Simulation summary

When SnZnAg2S3Se in Cm is calculated with evGW0@r2SCAN, the computed lowest direct band-gap energy E_dir is 1.160 eV. When NbLi3O4 in I4/mmm (6 GPa) is calculated with evGW0@PBEsol, the computed lowest direct band-gap energy E_dir is 3.225 eV. When pyrochlore Sn2Lu2O7 is calculated with DFT-LDA, the computed lowest direct band-gap energy E_dir is 2.745 eV. When In2PAs in P3m1 is calculated with HSE06 hybrid DFT, the computed lowest direct band-gap energy E_dir is 0.836 eV.